dissociation of adsorbed Rh(CH3C(O)CHC(CH2)O)(C2H4)2 into adsorbed Rh(C2H4)2 and adsorbed CH3C(O)CHC(CH2)O on Rh(111) by harmonic transition-state theory on RPBE//rev-vdW-DF2 → log10 of the forward rate constant in s⁻¹ at 200 °C 10.2, log10 of the forward rate constant in s⁻¹ at 300 °C 10.8, log10 of the forward rate constant in s⁻¹ at 400 °C 11.2, log10 of the site-normalized backward rate constant in s⁻¹ at unit coverages, 300 °C 7.3
the reaction NH2* + O* → NH* + OH* on Co/Si-terminated CoSi2(110) by harmonic transition-state theory on optB88-vdW//rev-vdW-DF2 (remark: the same calculation in rev-vdW-DF2 missed its lab check on barriers) → log10 k_fwd (s⁻¹ per site, unit coverages) at 200 °C 6.5, log10 k_fwd (s⁻¹ per site, unit coverages) at 300 °C 7.6, log10 k_fwd (s⁻¹ per site, unit coverages) at 400 °C 8.3, log10 of the site-normalized backward rate constant in s⁻¹ at unit coverages, 300 °C 12.6
loss of one H atom from adsorbed NH2 to the Hf/N-terminated HfN(100) surface, leaving NH* and H* by harmonic transition-state theory on optB88-vdW//rev-vdW-DF2 (remark: the same calculation in rev-vdW-DF2 missed its lab check on barriers; the program warned about an electronic state) → log10 of the forward rate constant in s⁻¹ at 200 °C -3.8, log10 of the forward rate constant in s⁻¹ at 300 °C -0.8, log10 of the forward rate constant in s⁻¹ at 400 °C 1.4, log10 of the site-normalized backward rate constant in s⁻¹ at unit coverages, 300 °C 1.1
reaction Mo(CH3C(CH2)(CH3)N)* → Mo* + CH3C(CH2)(CH3)N* on Si-terminated tetragonal MoSi2(112) by harmonic transition-state theory on r²SCAN+rVV10//rev-vdW-DF2 (remark: the same calculation in rev-vdW-DF2 missed its lab check on barriers; no saddle, and the path may rise further) → log10 of the forward rate constant in s⁻¹ at 200 °C 5.0, log10 of the forward rate constant in s⁻¹ at 300 °C 6.2, log10 of the forward rate constant in s⁻¹ at 400 °C 7.1
the reaction H2* → 2 H* on Ni(111) by harmonic transition-state theory on rev-vdW-DF2 (remark: this method missed its lab check on barriers; it probably has a faster way to split) → log10 of the forward rate constant in s⁻¹ at 200 °C 13.0, log10 of the forward rate constant in s⁻¹ at 300 °C 13.1, log10 of the forward rate constant in s⁻¹ at 400 °C 13.1, log10 of the site-normalized backward rate constant in s⁻¹ at unit coverages, 300 °C 6.9, log10 of the probability of reaction per surface impingement from the gas at 300 °C -0.1
the reaction C6H6* + O* → cyclo[CCHCHCHCHCH]* + OH* on Ir(211) by harmonic transition-state theory on rev-vdW-DF2 (remark: this method missed its lab check on barriers) → log10 k_fwd (s⁻¹ per site, unit coverages) at 200 °C -3.4, log10 k_fwd (s⁻¹ per site, unit coverages) at 300 °C -0.5, log10 k_fwd (s⁻¹ per site, unit coverages) at 400 °C 1.5, log10 of the site-normalized backward rate constant in s⁻¹ at unit coverages, 300 °C 2.4
reaction EtCpH* → (EtCp)* + H* on Ni-terminated δ-Ni2Si(100) (axes b < a < c), EtCpH: 1-ethylcyclopentadiene by harmonic transition-state theory on rev-vdW-DF2 (remark: this method missed its lab check on barriers) → log10 of the forward rate constant in s⁻¹ at 200 °C 6.2, log10 of the forward rate constant in s⁻¹ at 300 °C 7.5, log10 of the forward rate constant in s⁻¹ at 400 °C 8.4, log10 of the site-normalized backward rate constant in s⁻¹ at unit coverages, 300 °C 7.8, log10 of the probability of reaction per surface impingement from the gas at 300 °C 0.0
SiO(ads) → O(ads) + Si(ads) on Mo(110) with 10.7 O atoms per nm² preadsorbed, slab cell with a surface area of 1.12 nm² by harmonic transition-state theory on r²SCAN+rVV10//rev-vdW-DF2 (remark: the same calculation in rev-vdW-DF2 missed its lab check on clean surfaces' barriers; the layer has a lower arrangement that the search missed; the saddle has no imaginary mode on a rigid slab; the layer rearranges into a higher form than its reference, and a lower one may exist) → log10 of the forward rate constant in s⁻¹ at 200 °C 4.9, log10 of the forward rate constant in s⁻¹ at 300 °C 6.2, log10 of the forward rate constant in s⁻¹ at 400 °C 7.2, log10 of the site-normalized backward rate constant in s⁻¹ at unit coverages, 300 °C 3.0